Calculated properties

Q: What does r2SCAN give for an O atom (bonded to 1 In and 2 Ga; 3.87 Å from the defect) at an O vacancy (charge +2; the missing O was bonded to 3 Ga; nearest metals Ga at 2.4 Å, Ga at 2.7 Å, Ga at 2.9 Å, Ga at 3.3 Å and Ga at 3.5 Å) in amorphous In-Ga-Zn oxide (In:Ga:Zn = 1:4:1) (remark: not checked against measurements; a learned potential made the glass; without the cell's charged background, about 0.2 eV higher per unit of positive charge; with the core hole its sign may differ)?
A: The O 1s binding energy shift without final-state effects, relative to the O average in the defect-free film is -0.30 eV and the initial-state O 1s core-level shift (CLS) from the same atom's binding energy in the pristine structure is -0.04 eV.

Q: What does r2SCAN give for an O atom (bonded to 3 Ga; 3.91 Å from the defect) at an O vacancy holding one H (charge -1; as H on metal; the missing O was bonded to 1 In, 2 Ga and 1 Zn; nearest metals In at 1.6 Å, Ga at 2.0 Å, Ga at 2.1 Å, Zn at 2.7 Å and Ga at 3.5 Å) in amorphous mixed oxide of indium, gallium and zinc in the atomic proportions 2:3:1 (remark: not checked against measurements; a learned potential made the glass; it may ionize in a larger cell; metals trap two of the electrons, and in HSE06 such forms are almost never as stable as charge +1; without the cell's charged background, about 0.2 eV higher per unit of positive charge; with the core hole its sign may differ)?
A: The O 1s binding energy shift without final-state effects, relative to the O average in the defect-free film is 0.50 eV and the initial-state O 1s core-level shift (CLS) from the same atom's binding energy in the pristine structure is 0.04 eV.

Task: estimate the r2SCAN result for an O atom (bonded to 4 In; 2.96 Å from the defect) at an O vacancy (charge 0; the missing O was bonded to 3 In; nearest metals In at 1.7 Å, In at 1.8 Å, In at 2.1 Å, In at 3.5 Å and In at 3.8 Å) in a-In-Zn-O (cation ratio In:Zn = 5:1) (remark: not checked against measurements; a learned potential made the glass; it may ionize in a larger cell; with the core hole its sign may differ).
Answer: O 1s binding energy shift without final-state effects, relative to the O average in the defect-free film 0.16 eV and initial-state O 1s core-level shift (CLS) from the same atom's binding energy in the pristine structure 0.07 eV

Q: What does r2SCAN give for an O atom (bonded to 4 Ga; 2.56 Å from the defect) at interstitial H (charge +1; as a hydroxyl; nearest metals Ga at 2.3 Å, Ga at 2.5 Å, Ga at 2.6 Å, In at 2.8 Å and In at 2.9 Å) in a-In-Ga-O (cation ratio In:Ga = 1:2) (remark: not checked against measurements; a learned potential made the glass; without the cell's charged background, about 0.2 eV higher per unit of positive charge; with the core hole its sign may differ)?
A: The O 1s binding energy shift without final-state effects, relative to the O average in the defect-free film is 0.99 eV and the initial-state O 1s core-level shift (CLS) from the same atom's binding energy in the pristine structure is 0.07 eV.

Q: What does r2SCAN give for an O atom (bonded to 2 In and 2 Zn; 3.83 Å from the defect) at interstitial H (charge +1; as a hydroxyl; nearest metals Zn at 2.3 Å, Zn at 2.4 Å, In at 2.6 Å, In at 2.8 Å and In at 2.9 Å) in a-In-Zn-O (cation ratio In:Zn = 1:3) (remark: not checked against measurements; a learned potential made the glass; without the cell's charged background, about 0.2 eV higher per unit of positive charge; with the core hole its sign may differ)?
A: The O 1s binding energy shift without final-state effects, relative to the O average in the defect-free film is 0.33 eV and the initial-state O 1s core-level shift (CLS) from the same atom's binding energy in the pristine structure is 0.17 eV.

Task: estimate the r2SCAN result for an O atom (bonded to 3 Ga; 3.92 Å from the defect) at interstitial H (charge -1; as H on metal; nearest metals Ga at 1.6 Å, Ga at 1.6 Å, Ga at 2.9 Å, Ga at 3.0 Å and Ga at 3.3 Å) in a-Ga-Zn-O (cation ratio Ga:Zn = 5:1) (remark: not checked against measurements; a learned potential made the glass; usually not the lowest form at this charge; without the cell's charged background, about 0.2 eV higher per unit of positive charge; with the core hole its sign may differ).
Answer: O 1s binding energy shift without final-state effects, relative to the O average in the defect-free film -0.07 eV and initial-state O 1s core-level shift (CLS) from the same atom's binding energy in the pristine structure 0.01 eV

Task: estimate the r2SCAN result for an O atom (bonded to 1 Ga and 3 Zn; 2.86 Å from the defect) at an O vacancy with one H 3.9 Å away (charge -1; as H on metal; the missing O was bonded to 1 Ga and 3 Zn; the metals nearest to the vacant site are Zn at 1.5 Å, Zn at 1.6 Å, Zn at 1.8 Å, Zn at 2.0 Å and Zn at 3.3 Å) in a-Ga-Zn-O (cation ratio Ga:Zn = 1:2) (remark: not checked against measurements; a learned potential made the glass; metals trap two of the electrons, and in HSE06 such forms are almost never as stable as charge +1; without the cell's charged background, about 0.2 eV higher per unit of positive charge; with the core hole its sign may differ).
Answer: O 1s binding energy shift without final-state effects, relative to the O average in the defect-free film 0.29 eV and initial-state O 1s core-level shift (CLS) from the same atom's binding energy in the pristine structure -0.04 eV

Q: What does r2SCAN give for an O atom (bonded to 1 Ga and 3 Zn; 3.01 Å from the defect) at an O vacancy with one H 3.4 Å away (charge -1; as H on metal; the missing O was bonded to 1 Ga and 3 Zn; the metals nearest to the vacant site are Zn at 1.5 Å, Ga at 1.6 Å, Zn at 2.8 Å, Zn at 3.3 Å and Zn at 3.4 Å) in amorphous mixed oxide of indium, gallium and zinc in the atomic proportions 1:1:2 (remark: not checked against measurements; a learned potential made the glass; metals trap two of the electrons, and in HSE06 such forms are almost never as stable as charge +1; without the cell's charged background, about 0.2 eV higher per unit of positive charge; with the core hole its sign may differ)?
A: The O 1s binding energy shift without final-state effects, relative to the O average in the defect-free film is 0.79 eV and the initial-state O 1s core-level shift (CLS) from the same atom's binding energy in the pristine structure is 0.25 eV.

Q: What does r2SCAN give for an O atom (bonded to 2 Ga and 2 Zn; 2.70 Å from the defect) at an O vacancy holding two H (charge 0; as two H on metals; the missing O was bonded to 2 Ga and 1 Zn; nearest metals Ga at 1.7 Å, Ga at 1.9 Å, Zn at 2.0 Å, Zn at 3.0 Å and Ga at 3.1 Å) in a-Ga-Zn-O (cation ratio Ga:Zn = 2:1) (remark: not checked against measurements; a learned potential made the glass; with the core hole its sign may differ)?
A: The O 1s binding energy shift without final-state effects, relative to the O average in the defect-free film is 0.10 eV and the initial-state O 1s core-level shift (CLS) from the same atom's binding energy in the pristine structure is 0.13 eV.

Q: What does r2SCAN give for an O atom (bonded to 1 In and 2 Ga; 2.92 Å from the defect) at an O vacancy with one H 4.1 Å away (charge +1; as H on metal; the missing O was bonded to 3 Ga; the metals nearest to the vacant site are Ga at 2.2 Å, Ga at 2.6 Å, Ga at 2.9 Å, Ga at 3.1 Å and Ga at 3.1 Å) in a-In-Ga-O (cation ratio In:Ga = 1:5) (remark: not checked against measurements; a learned potential made the glass; without the cell's charged background, about 0.2 eV higher per unit of positive charge; with the core hole its sign may differ)?
A: The O 1s binding energy shift without final-state effects, relative to the O average in the defect-free film is 0.33 eV and the initial-state O 1s core-level shift (CLS) from the same atom's binding energy in the pristine structure is 0.14 eV.

Task: estimate the r2SCAN result for an O atom (bonded to 3 In; 2.73 Å from the defect) at an O vacancy with one H 4.0 Å away (charge -1; as H on metal; the missing O was bonded to 2 In and 2 Zn; the metals nearest to the vacant site are Ga at 1.6 Å, In at 1.6 Å, Zn at 2.1 Å, Ga at 3.2 Å and Zn at 3.4 Å) in amorphous In-Ga-Zn oxide (In:Ga:Zn = 3:1:1) (remark: not checked against measurements; a learned potential made the glass; it may ionize in a larger cell; metals trap two of the electrons, and in HSE06 such forms are almost never as stable as charge +1; without the cell's charged background, about 0.2 eV higher per unit of positive charge; with the core hole its sign may differ).
Answer: O 1s binding energy shift without final-state effects, relative to the O average in the defect-free film -0.52 eV and initial-state O 1s core-level shift (CLS) from the same atom's binding energy in the pristine structure -0.10 eV

Task: estimate the r2SCAN result for an O atom (bonded to 3 In; to 4 In without the defect; 3.77 Å from the defect) at an O vacancy (charge +2; the missing O was bonded to 3 In and 1 Zn; nearest metals Zn at 1.8 Å, In at 2.5 Å, In at 2.7 Å, In at 2.7 Å and Zn at 3.0 Å) in amorphous In-Zn oxide (In:Zn = 1:1) (remark: not checked against measurements; a learned potential made the glass; includes a lasting rearrangement of the glass; without the cell's charged background, about 0.2 eV higher per unit of positive charge; with the core hole its sign may differ).
Answer: O 1s binding energy shift without final-state effects, relative to the O average in the defect-free film -0.16 eV and initial-state O 1s core-level shift (CLS) from the same atom's binding energy in the pristine structure -0.41 eV

Q: What does r2SCAN give for an O atom (bonded to 4 In; 3.47 Å from the defect) at interstitial H (charge -1; as a hydroxyl; nearest metals In at 2.6 Å, In at 2.8 Å, In at 2.8 Å, In at 2.8 Å and Ga at 2.8 Å) in a-In-Ga-O (cation ratio In:Ga = 2:1) (remark: not checked against measurements; a learned potential made the glass; metals trap two of the electrons, and in HSE06 such forms are almost never as stable as charge +1; includes a lasting rearrangement of the glass; without the cell's charged background, about 0.2 eV higher per unit of positive charge; with the core hole its sign may differ)?
A: The O 1s binding energy shift without final-state effects, relative to the O average in the defect-free film is -0.21 eV and the initial-state O 1s core-level shift (CLS) from the same atom's binding energy in the pristine structure is -0.67 eV.

Task: estimate the r2SCAN result for an O atom (bonded to 2 In and 1 Zn; 2.84 Å from the defect) at an O vacancy holding one H (charge -1; as H on metal; the missing O was bonded to 3 In and 2 Zn; nearest metals In at 1.8 Å, Zn at 2.1 Å, In at 2.3 Å, In at 2.8 Å and Zn at 2.9 Å) in amorphous In-Zn oxide (In:Zn = 1:2) (remark: not checked against measurements; a learned potential made the glass; it may ionize in a larger cell; metals trap two of the electrons, and in HSE06 such forms are almost never as stable as charge +1; without the cell's charged background, about 0.2 eV higher per unit of positive charge; with the core hole its sign may differ).
Answer: O 1s binding energy shift without final-state effects, relative to the O average in the defect-free film -0.01 eV and initial-state O 1s core-level shift (CLS) from the same atom's binding energy in the pristine structure 0.40 eV

Task: estimate the r2SCAN result for an O atom (of a hydroxyl; neighbours Zn at 2.02 Å (which has 4 O), Zn at 2.09 Å (4 O), In at 2.33 Å (6 O); H at 0.967 Å; 0.97 Å from the defect) at interstitial H (charge +1; as a hydroxyl; nearest metals Zn at 2.4 Å, Zn at 2.5 Å, Zn at 2.5 Å, In at 2.8 Å and Zn at 2.9 Å) in a-In-Zn-O (cation ratio In:Zn = 2:1) (remark: not checked against measurements; a learned potential made the glass; without the cell's charged background, about 0.2 eV higher per unit of positive charge; with the core hole its sign may differ).
Answer: O 1s binding energy shift without final-state effects, relative to the O average in the defect-free film 1.11 eV and initial-state O 1s core-level shift (CLS) from the same atom's binding energy in the pristine structure 1.92 eV

Q: What does r2SCAN give for an O atom (bonded to 2 Ga and 1 Zn; 3.25 Å from the defect) at interstitial H (charge -1; as a hydroxyl; nearest metals Zn at 2.2 Å, Zn at 2.3 Å, Zn at 2.4 Å, Zn at 2.5 Å and Zn at 2.8 Å) in a-Ga-Zn-O (cation ratio Ga:Zn = 1:1) (remark: not checked against measurements; a learned potential made the glass; metals trap two of the electrons; includes a lasting rearrangement of the glass; without the cell's charged background, about 0.2 eV higher per unit of positive charge; with the core hole its sign may differ)?
A: The O 1s binding energy shift without final-state effects, relative to the O average in the defect-free film is -0.12 eV and the initial-state O 1s core-level shift (CLS) from the same atom's binding energy in the pristine structure is 0.07 eV.